Compound	Functional	Ta–I distance in the transition state, breaking bond [Å]	Length of the forming I-Al bond in the transition state [Å]	Magnitude of the TS imaginary frequency with the slab atoms held fixed [cm-1]	net adsorbate charge at the transition state from Bader analysis [e]	ZPVE correction to the forward barrier height [eV]
surface reaction TaI5* + AlCl2* ⟶ TaI4* + AlCl2I* on the Al-terminated Al3Ta(110) slab	rev-vdW-DF2	3.31	3.00	45	-2.48	0.00